Calculated properties

At the r2SCAN molecular dynamics level, the recoil ejection of HfF5 from the surface of rearranged form of fluorinated monoclinic HfO2(-111), with F, then modified (O replaced by 2 F: 1.5 per nm²) (kick along the outward normal to the group HfF5 as a whole with ligands that it shared with its neighbours, which has 2 Hf-O, 1 Hf-F and 5 F-Hf bonds to the surface and whose Hf lies 3.77 Å below the highest atom, 1.31 nm² cell at 0 K) (remark: not checked against measurements; may be off, as the trajectory didn't conserve energy well; it passes close to another atom; a weaker kick sends it skimming sideways, and might free it in the end; the threshold for a recoil of one of its atoms alone could be quite different) shows a threshold recoil energy (at which the Hf leaves as HfF4) of 13.3 eV. According to RPBE molecular dynamics, one impact of a neutral 15 eV Ar atom on F-bearing amorphous SiO2, rearranged (incident along the normal, aimed at a point 0.1 Å from the highest atom, which is F, on a line that passes 0.10 Å from F 0.8 Å above the top and 1.02 Å from Si 0.4 Å below the top, slab at 0 K) (remark: not checked against measurements; one trajectory, not a mean; a learned potential made the glass) has a number of the slab's bonds left broken (between the atoms that remain, after relaxing) of 1 and a number of new bonds in the slab (between the atoms that remain, after relaxing) of 2.